Task: estimate the r2SCAN+rVV10 result for BaPdAl (P4/nmm, #129).
Answer: resistivity–mean free path product along the worst axis 73.7 ×10⁻¹⁶ Ω m²

Task: estimate the DFT-r2SCAN result for Cu3GeSe2S2 (C2, #5).
Answer: resistivity–mean free path product along the worst axis 22.4 ×10⁻¹⁶ Ω m²

Q: What does DFT-r2SCAN give for MnCoZn (I4mm, #107)?
A: The resistivity–mean free path product along the worst axis is 13.9 ×10⁻¹⁶ Ω m² and the transport spin polarization Pt is 80 %.

Q: What does DFT-r2SCAN give for MgCuAl (Imma)?
A: The resistivity–mean free path product along the worst axis is 16.8 ×10⁻¹⁶ Ω m².

Q: What does DFT-r2SCAN give for Pd3Bi2S2 (C2/m, #12)?
A: The resistivity–mean free path product along the worst axis is 40.1 ×10⁻¹⁶ Ω m².

Task: estimate the DFT-r2SCAN result for Hf3Zr (P6_3/mmc, #194).
Answer: resistivity–mean free path product along the worst axis 16.6 ×10⁻¹⁶ Ω m²

Task: estimate the DFT-r2SCAN result for VNi5In (P4/mmm, #123).
Answer: resistivity–mean free path product along the worst axis 40.8 ×10⁻¹⁶ Ω m²

Q: What does DFT-r2SCAN give for NbPtGe (P-62m, #189)?
A: The resistivity–mean free path product along the worst axis is 80.0 ×10⁻¹⁶ Ω m².

Q: What does DFT-r2SCAN give for LaMgPd4Ga2 (R-3m, #166)?
A: The resistivity–mean free path product along the worst axis is 22.9 ×10⁻¹⁶ Ω m².

Q: What does DFT-r2SCAN give for Sr2IrPd3Sn4 (P-4m2, #115)?
A: The resistivity–mean free path product along the worst axis is 52.0 ×10⁻¹⁶ Ω m².

Task: estimate the DFT-r2SCAN result for Y3MgAgAu2Cd2 (Amm2, #38).
Answer: resistivity–mean free path product along the worst axis 23.7 ×10⁻¹⁶ Ω m²

Task: estimate the DFT-r2SCAN result for Sr2Mg3 (Fdd2, #43).
Answer: resistivity–mean free path product along the worst axis 29.7 ×10⁻¹⁶ Ω m²

Q: What does DFT-r2SCAN give for ErAu3Al7 (R-3c, #167)?
A: The resistivity–mean free path product along the worst axis is 64.7 ×10⁻¹⁶ Ω m².

Task: estimate the DFT-r2SCAN result for Ir2InGa (P4/mmm).
Answer: resistivity–mean free path product along the worst axis 14.2 ×10⁻¹⁶ Ω m²

Q: What does DFT-r2SCAN give for Y3BiS2 (P-3m1)?
A: The resistivity–mean free path product along the worst axis is 52.0 ×10⁻¹⁶ Ω m².

Task: estimate the DFT-r2SCAN result for MgAg6Al (P-6m2).
Answer: resistivity–mean free path product along the worst axis 13.1 ×10⁻¹⁶ Ω m²

Task: estimate the DFT-r2SCAN result for ScAuZn (Immm, #71).
Answer: resistivity–mean free path product along the worst axis 18.0 ×10⁻¹⁶ Ω m²

Task: estimate the DFT-r2SCAN result for CuAsTe (C2/m, #12).
Answer: resistivity–mean free path product along the worst axis 79.8 ×10⁻¹⁶ Ω m²

Q: What does DFT-r2SCAN give for V2FePt8 (C2/m, #12)?
A: The resistivity–mean free path product along the worst axis is 20.6 ×10⁻¹⁶ Ω m² and the transport spin polarization Pt is 11 %.

Q: What does DFT-r2SCAN give for Ca2Al3Si4 (Cmc21)?
A: The resistivity–mean free path product along the worst axis is 39.6 ×10⁻¹⁶ Ω m².

Q: What does DFT-r2SCAN give for BaCa2Mg9 (R-3m, #166)?
A: The resistivity–mean free path product along the worst axis is 18.9 ×10⁻¹⁶ Ω m².

Task: estimate the DFT-r2SCAN result for Mg4Au3Ga (P4/mmm, #123).
Answer: resistivity–mean free path product along the worst axis 10.3 ×10⁻¹⁶ Ω m²

Task: estimate the DFT-r2SCAN result for Sr3Au4Sn7 (C2/m, #12).
Answer: resistivity–mean free path product along the worst axis 27.7 ×10⁻¹⁶ Ω m²

Task: estimate the DFT-r2SCAN result for Sm2Pt6P3 (I4_1/amd, #141).
Answer: resistivity–mean free path product along the worst axis 133 ×10⁻¹⁶ Ω m²

Task: estimate the DFT-r2SCAN result for BaIn2Al2 (I4/mmm).
Answer: resistivity–mean free path product along the worst axis 63.4 ×10⁻¹⁶ Ω m²

Task: estimate the DFT-r2SCAN result for LaNiGe2 (Cmcm, #63).
Answer: resistivity–mean free path product along the worst axis 25.2 ×10⁻¹⁶ Ω m²

Q: What does DFT-r2SCAN give for 4H-Ag (P6_3/mmc, #194)?
A: The resistivity–mean free path product along the worst axis is 10.1 ×10⁻¹⁶ Ω m².

Q: What does r2SCAN+rVV10 give for TaNi2TeSe (Pnma, #62)?
A: The resistivity–mean free path product along the worst axis is 376 ×10⁻¹⁶ Ω m².

Task: estimate the r2SCAN+rVV10 result for Yb8Ge3Sb5 (I4/mmm).
Answer: resistivity–mean free path product along the worst axis 88.8 ×10⁻¹⁶ Ω m² and transport spin polarization Pt 30 %

Q: What does DFT-r2SCAN give for ZrNi2Si2 (P4/nmm)?
A: The resistivity–mean free path product along the worst axis is 28.9 ×10⁻¹⁶ Ω m².

Q: What does DFT-r2SCAN give for LiSrPd (P4/nmm, #129)?
A: The resistivity–mean free path product along the worst axis is 21.3 ×10⁻¹⁶ Ω m².

Task: estimate the r2SCAN+rVV10 result for NiRu3Sb12 (R-3, #148).
Answer: resistivity–mean free path product along the worst axis 41.7 ×10⁻¹⁶ Ω m²